{"formula": "LaCo2AsN", "sg": "Cmcm", "case": "(100) surface, 7.5 Å film", "xc": "PET-OMat-S (machine-learned potential)", "surface energy [J/m²]": 1.29}